gas-phase dissociative electron attachment e⁻ + SiH3(NMe2) → SiH3 + NMe2⁻
functional: PBE0-D3(BJ)//ωB97X-D3(BJ)
remark: not checked against measurements
thermochemical threshold at 0 K: 3.20 eV

OH-terminated α-cristobalite SiO2(101) (4.9 single silanols/nm²), etch step (*NH)2(*O)SiF + HF(g) + HF(g) → (*NH)(*O)SiF2···*NH2 + HF(g) (HF adding across the Si-N back bond, with a second HF as the proton's relay; NH in place of two of the site's O neighbours), in-plane supercell area: 1.63 nm2
functional: rev-vdW-DF2//r2SCAN+rVV10
remark: not checked against measurements; a better way to the gas may need less
desorption energy of the volatile product: 0.62 eV

amorphous form of InGaZnO4, In atom (bonded to 5 O; to 6 O without the defect; 2.41 Å from the defect) at an O vacancy (charge 0; the missing O was bonded to 1 In, 1 Ga and 1 Zn; nearest metals Ga at 1.7 Å, Zn at 1.8 Å, In at 2.4 Å, Zn at 3.2 Å and In at 3.4 Å)
functional: DFT-r2SCAN
remark: not checked against measurements; a learned potential made the glass; with the core hole its sign may differ
initial-state ΔBE(In 1s) vs. the In mean in the defect-free film: 0.22 eV
initial-state In 1s core-level binding energy shift relative to the same atom in the defect-free structure: 0.57 eV

pair of neutral Ta and Re atoms in vacuum, lowest electronic state obtained, classical binary collision, repulsive part of the potential only, energy in the centre-of-mass frame
functional: scalar-relativistic PBE0
remark: not checked against measurements
momentum-transfer cross section at 100 eV: 4.92 Å²
momentum-transfer cross section at 300 eV: 3.43 Å²
momentum-transfer cross section at 1000 eV: 2.11 Å²
momentum-transfer cross section at 3000 eV: 1.26 Å²

amorphous Ga2O3, O atom (bonded to 3 Ga; 3.86 Å from the defect) at an O vacancy (charge 0; the missing O was bonded to 4 Ga; nearest metals Ga at 1.4 Å, Ga at 2.0 Å, Ga at 2.1 Å, Ga at 2.2 Å and Ga at 3.4 Å)
functional: DFT-r2SCAN
remark: not checked against measurements; a learned potential made the glass; with the core hole its sign may differ
initial-state ΔBE(O 1s) vs. the O mean in the defect-free film: -0.47 eV
initial-state O 1s core-level binding energy shift relative to the same atom in the defect-free structure: -0.10 eV

the reaction Ir(PF3)3* → Ir(PF3)2* + PF3* on Si-terminated IrSi(011) (axes b < a < c)
functional: harmonic transition-state theory on RPBE//rev-vdW-DF2
remark: the saddle has no imaginary mode on a rigid slab
log10 of the forward rate coefficient in s⁻¹ at 200 °C: 4.6
log10 of the forward rate coefficient in s⁻¹ at 300 °C: 6.0
log10 of the forward rate coefficient in s⁻¹ at 400 °C: 7.0
lg(k_rev/s⁻¹) at 300 °C, site-normalised, unit coverages: 3.5

Pt(MeCp)(CH3)3 adsorbed on Pt(111)
functional: r2SCAN+rVV10//rev-vdW-DF2
remark: the same calculation in rev-vdW-DF2 missed its lab check
E_ad (negative = bound): -1.87 eV
energy of formation from Pt(s), CH4(g) and H2(g): 8.93 eV

bare (0001) face of ruthenium, reaction CoCp(CO)2 → Co(C5H5)(CO)* + CO* (CoCp(CO)2 = dicarbonyl(cyclopentadienyl)cobalt) at a full inhibitor layer of (dimethylamino)trimethylsilane (bound by SiMe3(NMe2) → SiC5H14N* + ½ H2; 1.9 per nm²), less one molecule per cell,, 1.57 nm² periodic slab model
functional: rev-vdW-DF2//r2SCAN+rVV10
remark: not checked against measurements
transition-state energy relative to the separated reactants: -2.76 eV

pre-reactive complex for the oxidative addition reaction NiCl2 + Si2H6 → Ni(SiH3)2Cl2 in the gas phase, spin multiplicity 3
functional: ωB97X-D3(BJ)
entropy difference ΔS vs. free reactants (298 K, 1 bar): -143.5 J/(mol K)
internuclear distance R(Ni–H) of the additional bond between the two reactant fragments: 1.84 angstrom
Ni-H MBO (additional reactant–reactant bond): 0.25
net charge of the first reactant fragment from Hirshfeld population analysis: -0.26 e
sum of atomic spin populations over the first reactant: 1.86

aqueous H2O + Si(OH)3(CH2Si(OH)3) reaction that gives Si(OH)3(CH3) + Si(OH)4, un-ionized molecules at 1 M in pure water, without explicit solvation
functional: ωB97M-V/C-PCM//B3LYP-D4
remark: checked against only a few measurements
reaction free energy at 25 °C: -95.8 kJ/mol

SnPd5Si in P4/mmm, r²SCAN geometry
functional: LAK
⟨v_F⟩: 7.65 ×10⁵ m/s

clean c-TaN(100) with a distorted structure, surface Ta atom (bonded to H and 5 N, and to B of the adsorbate; 0.6 Å below the adsorbate-free surface's top heavy atom; one of 2 alike) beside reacted B2H6 (rearranged), surface concentration Γ = 0.65 nm⁻²
functional: r2SCAN on r2SCAN+rVV10 geometries
remark: the thin slab distorts; the surface is metastable, as it has a lower form; other products may be lower
initial-state Bader charge of Ta (no core hole): 1.70 e
Bader charge on core-ionised Ta, counting the hole's positive charge: 1.20 e
spread of the Ta 4f7/2 initial-state shifts across like atoms (highest minus lowest): 0.08 eV

reaction SiHCl* → SiH* + Cl* on Si-terminated ZrSi2(021) (axes c < a < b)
functional: harmonic transition-state theory on RPBE//rev-vdW-DF2
log10 of the forward rate coefficient in s⁻¹ at 200 °C: 6.3
log10 of the forward rate coefficient in s⁻¹ at 300 °C: 7.3
log10 of the forward rate coefficient in s⁻¹ at 400 °C: 8.1
lg(k_rev/s⁻¹) at 300 °C, site-normalised, unit coverages: 2.4

reaction Mo(PhEt)* → Mo(cyclo[C(CHCH3)CHCHCHCHCH])* + H* on Mo(110), PhEt: ethylbenzene
functional: optB88-vdW//rev-vdW-DF2
remark: the same calculation in rev-vdW-DF2 missed its lab check
intrinsic activation energy of the surface step, from the adsorbed reactant: 0.55 eV

Ge–Ge bond scission by aqueous OH⁻ in Ge(GeH3)(SiH3)(OH)-GeH3 (SiGe cluster model), with 3 extra explicit water molecules and 1 M etchant, via an associative route
functional: ωB97M-V/SMD//B3LYP-D4
remark: this method missed its lab check; ωB97M-V's barriers for Ge and SiGe are far above those from measured etch rates
gas-phase electronic contribution to the activation free energy at 25 °C: -49.3 kJ/mol
contribution of implicit solvation to the free energy of activation at 25 °C: 79.6 kJ/mol
vibrational zero-point term in the activation Gibbs energy at T = 25 °C: -2.3 kJ/mol
thermal contribution to the activation enthalpy (excluding zero-point energy) at 25 °C: -1.4 kJ/mol
−TΔS‡ at 25 °C: 56.5 kJ/mol

phase change Ta2Cl10 (solid) → Ta2Cl10 (gas), molecular solid, C2/m, 3 f.u. per primitive cell
functional: rev-vdW-DF2
remark: this method missed its lab check on differences between like compounds
ΔZPE of sublimation: -2.4 kJ/mol

amorphous In-Ga-Zn-O (In:Ga:Zn = 1:2:1), In atom (bonded to 6 O; 3.85 Å from the defect) at an O vacancy (charge 0; the missing O was bonded to 1 In, 2 Ga and 1 Zn; nearest metals In at 1.4 Å, Ga at 1.8 Å, Zn at 2.5 Å, Ga at 2.5 Å and Ga at 3.5 Å)
functional: LAK on r2SCAN geometries
remark: such values missed their lab check, which had only other elements; a learned potential made the glass
¹¹⁵In C_Q: 81 MHz

Ni interstitial in hydrogenated amorphous silicon nitride (a-SiN:H, 20 at.% H), ensemble mean over amorphous models, lowest-energy site in each
functional: DD-PBE0 on r2SCAN geometries
remark: not checked against measurements; the glass is a bond-switching model; the guest binds to a flaw of the glass in some cells
(+/2+) CTL above the VBM: 1.89 eV
(-/0) CTL above the VBM: 3.56 eV

TiN(111), with a full layer of O in the places of the next N, and H on one O in three, butanal adsorbed, 0.93 nm² cell
functional: r2SCAN+rVV10
adsorption-induced change in cell dipole moment, positive with the positive end outward: 0.10 e Å
adsorption-induced change in work function, ΔW: -0.20 eV
adsorption-energy ZPE correction: 0.05 eV
harmonic ΔS of adsorption at 250 °C and 1 bar: -175 J/(mol K)

bare (111) face of copper, reaction SiH3(NiPr2) → C6H16NSi* + H* (by C-H scission; SiH3(NiPr2) = (diisopropylamino)silane) at a full inhibitor layer of butanethiol (bound by BuSH → C4H9S* + ½ H2; 6.1 per nm²), 1.48 nm² periodic slab model
functional: r2SCAN+rVV10
remark: not checked against measurements; a surface atom is drawn up, over an unknown barrier; from a constrained structure, not a true saddle
transition-state energy relative to the separated reactants: 5.01 eV
activation barrier from the adsorbed state: 5.37 eV
change in transition-state energy on inhibition, inhibited minus uninhibited, most favourable site on each surface: 5.17 eV

reaction Rh(MeCp)(chd)* + O* → Rh(MeCp)* + cyclo[CH(O)CHCH2CH2CHCH]* on Rh(211), chd: 1,3-cyclohexadiene
functional: RPBE//rev-vdW-DF2
remark: this method puts whole depositions too far uphill
reaction energy with each species adsorbed separately: -0.97 eV

baddeleyite-type HfO2, Ti interstitial
functional: r2SCAN with HSE06 band edges
remark: a lower state may be missing; less sure for a partly filled d or f shell; the host's gap may be too narrow
(+/2+) CTL above the VBM: 3.98 eV
(+/2+) CTL below the CBM: 1.71 eV
(0/+) CTL above the VBM: 4.72 eV
(0/+) CTL below the CBM: 0.97 eV
(-/0) CTL above the VBM: 4.96 eV
(-/0) CTL below the CBM: 0.72 eV

gaseous WF4Cl, name: chlorotetrafluorotungsten
functional: binary-encounter-Bethe (BEB) theory on Hartree-Fock orbitals with an ωB97M-V threshold
remark: not checked against measurements; Hartree-Fock's electronic state may differ from DFT's
total electron ionization (EI) cross-section maximum: 9.73 Å²
electron energy at the ionization cross section maximum: 107 eV

a-Si3N4 surface bearing 4.3 NH2 groups and 4.3 NH groups per nm², tricarbonyl(cycloheptatriene)molybdenum adsorbed, 1.16 nm² periodic slab model
functional: optB88-vdW//r2SCAN+rVV10
remark: not checked against measurements; one patch of a glass that a learned potential made; the slab has a lower form
molecular E_ads, negative for exothermic adsorption: -1.00 eV

bixbyite In2O3 in Ia-3, interstitial Fe, charge +2, 4 unpaired electrons, no free-carrier scattering, 1e20 defects/cm³
functional: HSE06 (partly with r2SCAN force constants) + T-matrix and Boltzmann transport
remark: the same calculation in r2SCAN missed its lab check on dopants that give free carriers; the defect's scattering is probably a little low; leaves out scattering by the defect's spin or reorientation; may not be converged in the phonon mesh; rough, as an atom is too loosely held to be harmonic; rough, as it relaxed to another structure than r2SCAN's; that move may be an artifact of one k-point
κ_lat(200 K): 9.48 W/(m K)
κ_lat(400 K): 5.78 W/(m K)
κ_lat(600 K): 4.42 W/(m K)

gas-phase abstraction Cu(iPr-amd) + CH3 → Cu(CH3CH(CH3)NC(CH3)NC(CH3)CH3) + CH4, iPr-amd: N,N'-diisopropylacetamidinate
functional: ωB97X-D3(BJ)
activation entropy at 298 K and 1 bar relative to the separated reactants on the doublet surface: -153.2 J/(mol K)
ΔZPE‡ (doublet, relative to separated reactants): -0.9 kJ/mol

NH3 adsorbed on Si-terminated PtSi(011) (axes b < a < c)
functional: rev-vdW-DF2
remark: this method missed its lab check
E_ad (negative = bound): -1.19 eV

MoSi2 in I4/mmm, freestanding (001) thin film (t = 0.78 nm), 6 atomic layers, Si termination top and bottom, bulk-truncated d_12(Si–Mo) = 1.29 Å, ordered F adatoms (9.7 nm⁻²) on the top face only, 300 K, I ∥ [110]
functional: PBEsol on rescaled r2SCAN geometries
remark: not checked against measurements
ballistic conductance divided by width (G_b/W): 5.75 G₀/nm
specific ballistic conductance G_b/A: 0.571 ×10¹⁵ S/m²
ballistic conductance per unit area relative to bulk: 4.69
conductivity relative to bulk at the same constant relaxation time: 3.22

an O vacancy in amorphous In-Ga oxide (In:Ga = 1:1)
functional: DD-PBE0
remark: a learned potential made the glass; not checked against measurements
standard deviation over samples of the long-range migration barrier from the deepest site, charge +2: 0.30 eV

gaseous GaF2(NH2)⁺, doublet, cation of: amidodifluorogallium
functional: ωB97X-D3(BJ)
Hirshfeld atomic charge of Ga: 0.96 e
Hirshfeld charge per F atom: -0.22 e
Hirshfeld charge on the NH2 ligand: 0.48 e
Hirshfeld spin population on the Ga atom: 0.05
Hirshfeld ρ_s per F atom: 0.00
spin population of the amido fragment from Hirshfeld analysis: 0.95

gas-phase reaction Si(nPr)Cl3 + NH3 → Si(nPr)Cl2(NH2) + HCl
functional: transition-state theory on PBE0-D3(BJ)
remark: not checked against measurements; the barrier from the reactants' complex may be much higher
log10 of the pseudo-first-order rate constant in s⁻¹ at 100 Pa of co-reactant and 200 °C: -3.3
log10 of the pseudo-first-order rate constant in s⁻¹ at 100 Pa of co-reactant and 300 °C: -2.4
log10 of the pseudo-first-order rate constant in s⁻¹ at 100 Pa of co-reactant and 400 °C: -1.7

2H-AlN, Sr substitutional on Al
functional: DFT-HSE06
minimum Sr–N interatomic distance in charge state -1: 2.28 angstrom
off-center displacement of Sr (charge state -1): 0.01 angstrom